Computed values

Formula & System & Functional & Remark & Result \\
\hline
gas-phase reaction TeH(NiPr2) → Te + HNiPr2 & - & ωB97M(2)//PBE0-D3(BJ) & not checked against measurements; the products need a change of spin & single-step barrier height in enthalpy at 298 K 131.7 kJ/mol \\
rearranged form of amorphous SiO2 with free OH, after adsorbing 2.8 HF per nm² & removal of one surface atom as H2O(g), 1.45 nm² cell & HSE06//r2SCAN+rVV10 & not checked against measurements; a rebuilt layer, which a real surface needn't reach; an upper bound; one patch of a glass that a learned potential made & removal energy at the easiest site found, with any ligands taken from the surface 0.40 eV \\